Calculated properties

[DFT (PBEsol)] Cd5Ir6Al in Immm: K0 = 190 GPa
[PET-OMat-S (machine-learned potential)] Mn2Fe3Ni2 in I4mm: ΔHf = 0.0 eV atom⁻¹
[WC] YVSe4 in I41/a (remark: doubtful: it includes the strain energy of another functional's geometry): ΔHf = -0.9 eV atom⁻¹
[r2SCAN meta-GGA] Cd3GeO in Pm-3m, cell parameters taken from Ca3GeO: calculated energy gap = 0.0 eV
[HSE06 hybrid DFT] Zn5Sc3 in Cmmm: volume = 18 Å3/atom
[r2SCAN meta-GGA] B27 TiSi, +2.25% [001]/[010] shear strain: average DOS within approximately ±0.2 eV of the Fermi level = 0.279 states/eV per atom, strain energy = 2.338 meV/atom, shear stress τ = 2.245 GPa
[r2SCAN meta-GGA] Cs2PdF6 in Fm-3m, cell parameters taken from Fr2PdF6: Poisson's ratio from the Hill-averaged bulk and shear moduli = 0.287, longitudinal wave velocity of the polycrystalline aggregate = 2.268 km s⁻¹, polycrystalline shear wave velocity = 1.240 km s⁻¹, Debye temperature ΘD from the average sound velocity = 148.0 K
[DFT (PBEsol)] NdNi4Si in Cmmm: ΔHf = -0.6 eV atom⁻¹
[PET-OMat-S (machine-learned potential)] TiNbAu8Ag2 in P4/mmm (remark: without LO-TO splitting): highest-frequency Γ mode without LO–TO splitting = 228 1/cm
[HSE06 hybrid DFT] LaGa2 in P6/mmm: calculated energy gap = 0.0 eV [measured: band gap 0 eV (a metal, no gap)]
[PET-OMat-S (machine-learned potential)] LaTiNi2Ge2 in P-3m1, under biaxial strain of +3% in the (0001) plane, other dimensions fixed: strain energy = 26.39 meV/atom, mean in-plane stress σ∥ (positive = tensile) = 7.566 GPa
[SevenNet-0 (machine-learned potential)] Ca2HfMoO6 in Fm-3m: lowest Γ-point phonon frequency excluding acoustic modes (imaginary reported as negative) = -241.4 1/cm
[r2SCAN+D3(BJ)] Sb6S2Se2Te5 in C2/m: ΔHf = -0.2 eV atom⁻¹
[optB88-vdW] Ti2SiPTe2 in P-4m2: average DOS within approximately ±0.2 eV of the Fermi level = 0.350 states/eV per atom
[DFT (PBEsol)] Na2CuSnCl6 in R3, at p = 0.5 GPa: volume = 23 Å3/atom
[HSE06 hybrid DFT] La3AgN3 in P4/mmm: volume = 18 Å3/atom